Simulation summary

compound & space group & method & result \\
\hline
InLa5S8 & I-4, No. 82 & r2SCAN meta-GGA & high-frequency dielectric constant 8.24; ionic part of the relative permittivity 20.9; index of refraction 2.87; optical birefringence 0.042; sub-gap reflectivity R 0.234; α_e 57.9 Å³ per formula unit \\
WScBiO6 & P-31c, No. 163 & HSE06 hybrid DFT & high-frequency dielectric constant 5.36; index of refraction 2.31; optical birefringence 0.041; sub-gap reflectivity R 0.157; α_e 16.9 Å³ per formula unit \\
ScSrS2F & P4/mmm, No. 123 & r2SCAN meta-GGA & high-frequency dielectric constant 5.20; ionic part of the relative permittivity 24.7; index of refraction 2.28; optical birefringence 0.432; sub-gap reflectivity R 0.152; α_e 14.4 Å³ per formula unit \\
Sr2P6O17 & P2_1, No. 4 & HSE06 hybrid DFT & high-frequency dielectric constant 2.46; index of refraction 1.57; optical birefringence 0.007; sub-gap reflectivity R 0.049; α_e 26.0 Å³ per formula unit \\
NaCrW2O8 & P2/c & HSE06 hybrid DFT & high-frequency dielectric constant 4.16; index of refraction 2.04; optical birefringence 0.281; sub-gap reflectivity R 0.117; α_e 17.0 Å³ per formula unit \\
stillwellite-type BaBPO5 & - & r2SCAN meta-GGA & high-frequency dielectric constant 2.76; ionic part of the relative permittivity 5.05; index of refraction 1.66; optical birefringence 0.029; sub-gap reflectivity R 0.062; α_e 9.09 Å³ per formula unit \\
K2NiF4-type Ca2GeO4 & - & HSE06 hybrid DFT & high-frequency dielectric constant 3.51; index of refraction 1.87; optical birefringence 0.016; sub-gap reflectivity R 0.092; α_e 8.85 Å³ per formula unit \\
In2TeS5 & P1, No. 1 & HSE06 hybrid DFT & high-frequency dielectric constant 5.93; index of refraction 2.43; optical birefringence 0.488; sub-gap reflectivity R 0.174; α_e 32.8 Å³ per formula unit \\